When MeOH adsorbed on amorphous SiO2 with 4.1 Si-CH3 per nm² (coverage 0.69 × 10¹⁴ cm⁻², molecular state) is calculated with r²SCAN+rVV10 (remark: not checked against measurements; one small patch, and a learned potential made the glass), the binding energy to the surface (negative if bound) is -0.43 eV.
When N on O's site in amorphous InGaZnO4 of low density (5.24 g/cm³) (at an O site originally bonded to Ga at 1.81 Å, Ga at 1.85 Å, Zn at 2.01 Å, Fermi level at the conduction band minimum, against ½N2 and ½O2) is calculated with r²SCAN (remark: a learned potential made the glass; not checked against measurements, and a related check on crystals missed; one site in one model; may include the glass's own relaxation), the ΔE_f (charge +1) is 5.68 eV.